Calculated properties

PBEsol on r²SCAN+rVV10 geometries run on vacuum-separated HfO2 (111) slab containing 5 cation planes and constructed from the non-centrosymmetric orthorhombic structure (space group Pca2_1), polar axis c, with 2 H2O taken up on each face per 45 Å² cell (remark: not checked against measurements; sensitive to the arrangement of H) finished: vacuum level of the positively polarized surface relative to the negatively polarized surface = -1.47 eV
LDA on r²SCAN+rVV10 geometries run on vacuum-separated ZrO2 (101) slab containing 8 cation planes and constructed from the non-centrosymmetric orthorhombic structure (space group Pca2_1), polar axis c, at -3% biaxial strain, with 1 × (OH⁻ added on the positive face and H⁺ added on the negative face) per 35 Å² cell (remark: not checked against measurements; sensitive to the arrangement of H) finished: vacuum level of the positively polarized surface relative to the negatively polarized surface = -0.11 eV
LDA on r²SCAN+rVV10 geometries run on vacuum-separated Hf0.5Zr0.5O2 (101) slab containing 8 cation planes and constructed from the non-centrosymmetric orthorhombic structure (space group Pca2_1), polar axis c, Hf and Zr in alternate planes, with 2 H2O taken up on each face and 1 × (H⁺ taken off on the positive face and H⁺ added on the negative face) per 37 Å² cell (remark: not checked against measurements; sensitive to the arrangement of H) finished: vacuum level of the positively polarized surface relative to the negatively polarized surface = 1.14 eV